1. Mn3VSe8 [P-3m1]: rVV10 second-order elastic constant C13 26.47 GPa, second-order elastic constant C33 41.68 GPa, second-order elastic constant C44 12.73 GPa, highest Gamma-point phonon wavenumber of the calculated cell 263.7 cm^-1, largest local spin magnetic moment μ_spin 3.018 Bohr magnetons, enthalpy of mixing ΔH_mix from the P3̄m1 end members MnSe₂ and VSe₂ 9.105 meV atom⁻¹
2. Rb2AuF [Cmcm]: HSE06 enthalpy of formation -1.4 eV atom⁻¹
3. monoclinic MgSbSeSI [C2/m]: PBEsol enthalpy of formation -0.8 eV atom⁻¹
4. rhombohedral Ga₄AlN₂As₃ [R3m], +0.5% biaxial strain in the (0001) plane: r²SCAN mean atomic volume 18 Å³/atom
5. rhombohedral strontium hexafluoroplumbate(IV) [R3̄m]: PBEsol+U (remark: doubtful) mh* (harmonic average over directions) 2.834 m_0
6. orthorhombic NbVO₅ [Ama2], +3.6% biaxial strain in the (001) plane, other dimensions held: HSE06 calculated smallest direct gap 3.318 eV
7. FeScF6 [R-3], on the lattice of FeAuF6: PBEsol largest local spin magnetic moment μ_spin 4.067 Bohr magnetons
8. Nb2RuAg [P4/mmm]: PBEsol (remark: without LO-TO splitting) highest phonon wavenumber at q = 0 (without LO–TO splitting) 250 cm^-1